Compound  Symmetry  Case  Method  Result
Sr1 Zn3 (100) surface  Pmmn  8.6 Å film  r2SCAN  electronic DOS in a window of about ±0.2 eV centered on the Fermi energy 0.533 states/eV per atom
Hf3 O8 Sn1  P-43m  -  MACE-MPA-0 (machine-learned potential)  mean atomic volume 11.3 A^3/atom
ordered In0.5Al0.5S (110) surface  C2/m  5.1 Å film  LDA  electron affinity χ 3.07 eV
Hf1 Zn8  I4/mmm  -  r2SCAN  electronic DOS in a window of about ±0.2 eV centered on the Fermi energy 0.315 states/eV per atom
ordered ScHf1.5Zr1.5N4  Fmmm  -  r2SCAN  formation energy from the elements -2.08 eV atom⁻¹
C4 Mo1 Ta1 Zr2  R3m  -  SevenNet-l3i5 (machine-learned potential)  mean atomic volume 11.9 A^3/atom
Al2 As4 B1 In1 (11-20) surface  R3m  3.9 Å film  PBEsol  ionization potential (IP) 5.32 eV
Ir1 La6 Sn2 (10-10) surface  P-62m  22.0 Å film  r2SCAN+SOC  electronic DOS in a window of about ±0.2 eV centered on the Fermi energy 0.995 states/eV per atom